Simulation summary

## thermal ALD of CuAl2 on Al/Cu-terminated θ-CuAl2(101) from [Cu(Me-amd)]2, then Al(N(CH3)2)3, then H2, doses: 10 Pa for 2 s then 100 Pa for 10 s then 100 Pa for 10 s, with 5 s purges, Me-amd: N,N'-dimethylacetamidinate
a mean-field microkinetic model on rev-vdW-DF2 (worse than guessing on published processes) results
remark: this model missed its lab check; growth from the precursor alone may be false; the precursor already loosens a ligand as it lands; the model has no sink for the precursor's carbon, so any that stays limits growth; saturation is unsure, as dense layers rebuild the surface; no growth of CuAl2, with solid C favoured; that may be false, as this functional puts deposition too far uphill; the co-reactant alone keeps depositing its own metal; not yet steady
net Al GPC at 200 °C: 0.00 atoms/nm²
net Cu GPC at 200 °C: 0.10 atoms/nm²

## thermal ALD of RuAl on Al/Ru-terminated RuAl(110) from RuCl4, then AlH3(N(CH3)3), doses: 10 Pa for 2 s then 100 Pa for 10 s, with 5 s purges
a mean-field microkinetic model on RPBE//rev-vdW-DF2 (worse than guessing on published processes) results
remark: this model missed its lab check; growth from the precursor alone may be false; some by-products' volatility is assumed; the cycles deposit an excess of the co-reactant's metal, off the film's composition, with solid C favoured; the amount may depend on the film's assumed reach; the co-reactant alone keeps depositing its own metal; not yet steady
net Al GPC at 200 °C: 140000 atoms/nm²
net Ru GPC at 200 °C: 19 atoms/nm²